Computed values

[DFT (r2SCAN)] amorphous In-Ga-Zn oxide (In:Ga:Zn = 1:1:2), O atom (neighbours Zn at 1.94 Å (which has 3 O), Zn at 1.99 Å (3 O), In at 2.25 Å (6 O), In at 2.26 Å (5 O); 2.8 Å from the defect) at an O vacancy (charge +1; the missing O was bonded to 1 In, 1 Ga and 2 Zn; nearest metals Zn at 1.7 Å, Zn at 2.0 Å, In at 2.3 Å, Ga at 2.9 Å and Ga at 3.7 Å) (remark: a learned potential made the glass; this form is never the stable one in HSE06): s-projected atomic spin population (PAW sphere) = 0.006 electrons, atomic p spin population (PAW sphere) = 0.054 electrons
[ωB97M-V//ωB97X-D3(BJ)] gaseous WFCl, name: chlorofluorotungsten (remark: a ground state's spin is unsure): E_elec(S = 2) − E_elec(S = 1) = 0.15 eV
[rev-vdW-DF2//r²SCAN+rVV10] Rh(100) + 27.9 O/nm² (adsorbed on the bare surface), removal of one surface atom as RhO2(g), surface unit cell of 1.15 nm² (remark: not checked against measurements; a rebuilt layer, which a real surface needn't reach; an upper bound): lowest removal energy found among the sites, with any ligands supplied by the surface = 5.98 eV
[hybrid DFT (HSE06)] diamond (C), V_{C}-mediated Si_{C} diffusion, path: the lowest for long-range travel, charge -2 (remark: the same calculation in r2SCAN missed its lab check): activation volume for migration (positive when the barrier increases with pressure) = 3.1 Å3, strain derivative of the migration barrier for biaxial strain in the (001) plane (tensile positive), minimum over orientations = -303 meV/%, rate of change of the diffusion barrier with equibiaxial tensile strain in the (001) plane, highest value over orientations = -15 meV/%, min. dE_m/dε over orientations (uniaxial stress ∥ [110], tensile ε > 0) = -314 meV/%, upper limit over orientations of the slope of hopping barrier versus tensile strain, uniaxial loading along [110] = 298 meV/%
[B2GP-PLYP-D3(BJ)//ωB97X-D3(BJ)] the gas-phase dissociation AuCl(N2) → AuCl + N2 (remark: not checked against measurements): dissociation energy at 0 K = 1.29 eV
[hybrid DFT (HSE06)] CuAu-ordered GaAlAs2 in P-4m2, Zr on Al's site, an ordered alloy (remark: this method missed its lab check on levels): ZPL energy for hole capture by the 0 charge state = 1.21 eV, Franck–Condon relaxation energy on hole trapping by the 0 charge state = 0.10 eV, emission peak energy for radiative hole capture in charge state 0 = 1.11 eV, FWHM at 300 K of the luminescence from hole capture by a centre of charge 0 = 0.17 eV
[scalar-relativistic r²SCAN] an isolated pair of neutral Mg and Mo atoms, lowest electronic state found, relative to the separate atoms (remark: not checked against measurements): E_int at R = 0.5 Å = 1007.7 eV, E_int at R = 0.6 Å = 558.2 eV, E_int at R = 0.7 Å = 334.6 eV, E_int at R = 0.8 Å = 215.8 eV, E_int at R = 0.9 Å = 144.1 eV, E_int at R = 1 Å = 97.35 eV
[PBE0-D3(BJ)//ωB97X-D3(BJ)] the gas-phase dissociative electron attachment e⁻ + TeCl(NMe2) → TeCl⁻ + NMe2 (remark: not checked against measurements): reaction threshold energy from thermochemistry at 0 K = -0.36 eV
[r²SCAN+rVV10] tetragonal (P42/nmc) ZrO2 doped with 6.25 at.% Ce (cation basis), lattice-matched to the polar phase's (111) plane under +3% biaxial strain, own minimum-energy orientation, cation disorder from a single Zr30Ce2O64 SQS (remark: not checked against measurements; the tetragonal cell is distorted, and is tetragonal only on average): average ion-clamped dielectric constant ε_∞ = 5.16
[r²SCAN+rVV10] Si2Cl6 adsorption complex on an amorphous SiO2 surface carrying Si-CH3 groups (4.1 groups/nm²), intact molecule, surface coverage 0.69 nm^-2 (remark: one small patch, and a learned potential made the glass): total Bader charge summed over the adsorbate atoms, net of nuclear charge = 0.01 e, adsorption-induced change in vacuum level, ΔE_vac = 0.11 eV
[DFT (r2SCAN)] non-crystalline Ga2O3, O atom (bonded to 3 Ga; 3.81 Å from the defect) (the higher in coupling of 2 such) at interstitial H (charge +1; as a hydroxyl; nearest metals Ga at 2.3 Å, Ga at 2.4 Å, Ga at 2.5 Å, Ga at 2.7 Å and Ga at 3.1 Å) (remark: such values missed their lab check; a learned potential made the glass): ¹⁷O QCC (C_Q) = 5.71 MHz, electric field gradient asymmetry parameter = 0.09
[RPBE//rev-vdW-DF2] NH2NH adsorbed on Cu(111) (remark: the same calculation in rev-vdW-DF2 missed its lab check): formation energy referenced to gas-phase NH3 and H2 = 2.31 eV
[ωB97M-V//ωB97X-D3(BJ)] gas-phase reaction CH3C(O)OH + SiF(OSiH3)3 → HF + Si(OSiH3)3(OC(O)(CH3)), second reactant: a molecular model of a fluoride; surface modeled: silica (remark: not checked against measurements): activation enthalpy ΔH‡ at 298 K for the singlet pathway from isolated reactants = 44.2 kJ mol⁻¹
[r²SCAN+rVV10//rev-vdW-DF2] elementary step cyclo[C(C)CHCHCHCH]* → cyclo[C(C)CCHCHCH]* + H* on the Ir(111) surface (remark: the same calculation in rev-vdW-DF2 missed its lab check): forward barrier E_a,fwd, referenced to the adsorbed reactant = 1.02 eV
[rev-vdW-DF2//r²SCAN+rVV10] Cu2O(100) with bridging OH at an areal density of 5.6/nm², standing in for copper's native oxide, reaction Hf(NMe2)4 → Hf(NMe2)3* + NMe2* (Hf(NMe2)4 = tetrakis(dimethylamido)hafnium) at a full inhibitor layer of aniline (bound by aniline + OH* → C6H6N* + H2O; 4.2 per nm²), less one molecule per cell,, 1.43 nm² surface unit cell (remark: not checked against measurements; a product has no bond to the surface, and might desorb; a surface atom is drawn up, over an unknown barrier): final-state energy with products adsorbed, relative to reactants at infinite separation = -0.27 eV
[B2GP-PLYP-D3(BJ)//ωB97X-D3(BJ)] gas-phase dissociative electron attachment e⁻ + Sn(allyl)Me3 → Sn(allyl)Me2 + CH3⁻ (remark: not checked against measurements): reaction threshold energy from thermochemistry at 0 K = 2.92 eV
[CCSD(T)//ωB97X-D3(BJ)] dissociation of an isolated IrI(CO) molecule into Ir(CO) and I⁻ upon capture of a free electron (remark: not checked against measurements; a ground state's spin is unsure): reaction threshold energy from thermochemistry at 0 K = -0.76 eV
[HSE06 on r²SCAN geometries] In-Ga-Zn oxide (amorphous, 3:1:2 metal atomic ratio), H atom (neighbours Zn at 1.92 Å (which has 5 O), In at 1.97 Å (4 O); nearest O at 2.37 and 2.57 Å) with the most spin in its sphere at interstitial H (charge 0; as H on metal; nearest metals Zn at 1.9 Å, In at 2.0 Å, Ga at 2.6 Å, In at 2.9 Å and Zn at 3.0 Å) (remark: a learned potential made the glass; the structure isn't a minimum in HSE06; this form is never the stable one in HSE06): isotropic ¹H HFCC = 829 MHz, A_min(¹H) (hyperfine principal value of smallest magnitude) = 826 MHz, second-strongest principal hyperfine coupling to the hydrogen-1 nucleus = 828 MHz, principal value of A(¹H) with the largest magnitude = 834 MHz
[rev-vdW-DF2//r²SCAN+rVV10] beta-ZrF4 (100), reaction Zr* + F* + Si(CH3)3(OCH3)(g) → Zr(OCH3)* + SiF(CH3)3(g) at a top Zr atom (originally bonded to 6 F), surface unit cell of 1.54 nm² (remark: not checked against measurements): reaction energy of the ligand's uptake = -0.58 eV
[hybrid DFT (HSE06)] diamond-cubic Ge in Fd-3m, Y on Ge's site, net spin 0 μB at charge +1 and 1 μB at charge 0 (remark: it has rearranged away from the named sites; one charge is never the lowest (negative U)): mass-weighted displacement ΔQ between charge states +1 and 0 = 1.17 amu^½ Å, max. atomic displacement, +1/0 = 0.06 Å
[ωB97M-V/SMD//B3LYP-D4] reaction Si(SiH3)2(OH)-SiH3 + HF (Si-Si cleavage, aqueous, Si cluster model), 6 added explicit waters, c(etchant) = 1 mol/L, along the associative path (remark: this method missed its lab check): G_rel of the reactant complex (RC) at 25 °C, with the infinitely separated reactants set to zero = 23.8 kJ mol⁻¹, activation free energy from the separated reactants to the first transition state (Si–F bond formation) at 25 °C = 58.9 kJ mol⁻¹, Gibbs free energy at 25 °C of adduct intermediate Int1 referenced to the infinitely separated reactants = 51.5 kJ mol⁻¹, G(TS2) − G(separated reactants) for the Si–Si bond-breaking step at 25 °C = 93.4 kJ mol⁻¹, G(INT2) − G(separated reactants) at 25 °C (bond broken, new group on the center) = 82.3 kJ mol⁻¹, relative free energy of the product complex (PC) at 25 °C, with the sum of the isolated reactants set to zero = -81.7 kJ mol⁻¹
[r²SCAN+rVV10] fluorinated α-Al2O3(0001) with 10.2 F/nm², top Al atom (originally bonded to 3 F and 3 O) carrying 2 CH3 (the surface has 2 F fewer), 1.37 nm² supercell with the surface rebuilt (remark: a state may be metastable; the starting site has a lower form; the surface has many rebuilt forms, and lower ones may exist): Bader charge on Al = 2.47 e, total net charge on the ligands (Bader) = -1.48 e, outward shift of the Al atom = 0.46 Å, shortest Al-surface bond distance, d_min = 1.84 Å, number of remaining Al–surface bonds = 2
[DFT (r2SCAN)] amorphous In-Ga-Zn oxide (In:Ga:Zn = 1:1:4), H atom (neighbours Ga at 1.74 Å (which has 4 O), Zn at 1.77 Å (3 O); nearest O at 2.52 and 2.77 Å) at an O vacancy holding one H (charge +1; as H on metal; the missing O was bonded to 1 In, 1 Ga and 2 Zn; nearest metals Ga at 1.9 Å, Zn at 2.0 Å, In at 2.5 Å, Zn at 2.6 Å and Zn at 3.3 Å) (remark: such values missed their lab check, which had only other elements; a learned potential made the glass): ²H quadrupole coupling constant C_Q = 0.045 MHz, electric field gradient asymmetry parameter = 0.67
[ωB97M-V/C-PCM//B3LYP-D4] the aqueous oxidation of the Ge-Si bond of GeH3-SiH3 (a cluster model of SiGe) by peracetic acid, 3 further explicit waters, etchant at 1 mol/L, one-step oxidation (remark: this method missed its lab check; the change with temperature is unreliable; ωB97M-V's barriers for Ge and SiGe are far above those from measured etch rates): base-10 logarithm of the per-bond Eyring rate in s⁻¹ at 80 °C and an etchant concentration of 1 mol L⁻¹ = -7.6